Computed values

According to optB86b-vdW on r2SCAN geometries, vacancy-assisted Mn migration in tetragonal Ti₂CN in I4₁/amd (ordered alloy, substitutional on the Ti site, paired with a Ti vacancy) (remark: not checked against measurements; activation energies built on it missed their lab check) has a migration barrier (in all three dimensions) of 4.03 eV and a top of the highest hop in which the guest moves (above the lowest guest-vacancy pair) of 3.02 eV.